DFT results

amorphous SiO2 surface with 4.1 OH groups per nm², band of the bend of OH bonded to Si (mixed with the Si-O stretch of OH bonded to Si; the 3rd highest in wavenumber of 3 such; 2 modes per cell) at the reacting site after the step O-H* + SiMe3Cl → O-SiMe3* + HCl, supercell cross-section 1.5 nm² by GGA-PBEsol (remark: such values missed their lab check in r2SCAN+rVV10; one small patch, and a learned potential made the glass; the product may have lower forms) → harmonic band position averaged over modes with intensities as weights 911 cm-1